Calculated properties

## cobalt (Co) (Fm-3m), substrate-free layer, 0.73 nm thick, parallel to the (110) plane, thickness of 6 atomic planes
GGA-PBEsol results
g(EF), electronic density of states per atom at the Fermi level: 0.969 states/(eV atom)

## Al (Fm-3m), free-standing 0.69 nm thick (111) film, 3 atomic layers
PBEsol on rescaled r²SCAN geometries results
g(EF), electronic density of states per atom at the Fermi level: 0.428 states/(eV atom)

## amorphous-phase Ir80O20, quenched from the melt
r²SCAN on PBEsol geometries results
remark: its elements have begun to separate, so it may depend on the cell's size; a learned potential made the glass
total DOS per atom at the Fermi energy: 0.89 states/(eV atom)

## trivanadium silicide (V3Si) (Pm-3n), randomly located silicon vacancy defects (V_Si), concentration 25% on the silicon sublattice, 6.2 per 100 sites overall
GGA-PBEsol results
remark: many defects may have changed form on relaxing
g(EF), electronic density of states per atom at the Fermi level: 1.2 states/(eV atom)

## ruthenium aluminide (RuAl) (Pm-3m), substrate-free layer, 0.78 nm thick, parallel to the (111) plane, thickness 9 atomic layers, two Al-terminated surfaces, plus an ordered top-side H adlayer, areal density 6.5 at./nm²
r2SCAN meta-GGA results
N(EF) per atom of the conductor: 0.498 states/(eV atom)

## dimolybdenum nitride (Mo2N) (I41/amd), unsupported nanowire of diameter 0.59 nm with its axis along [001], made, wire stoichiometry Mo12N6, 18 atoms in the 1D unit cell
RPBE on rescaled r²SCAN geometries results
smeared DOS at EF (Fermi level inside the gap): 0.0663 states/(eV atom)

## titanium disilicide (TiSi2) (Fddd), substrate-free layer, 0.85 nm thick, parallel to the (001) plane, 4-atomic-layer slab, axes chosen so that a < b < c
RPBE on rescaled r²SCAN geometries results
g(EF), electronic density of states per atom at the Fermi level: 0.769 states/(eV atom)

## NiSi (Pnma), randomly placed interstitial O atoms, 12.0 per 100 lattice sites
LDA on PBEsol geometries results
remark: a cell changed shape, which a film might not allow; not fully relaxed
g(EF), electronic density of states per atom at the Fermi level: 0.34 states/(eV atom)